compound	symmetry	functional	remark	hole effective mass (harmonic mean over directions) [m0]
rhombohedral Ag$_3$Rb$_2$FrAs$_2$	R$\bar{3}$m	DFT (PBEsol)	doubtful	0.571
Na3ScP2O8	C2/m	r2SCAN meta-GGA	-	2.985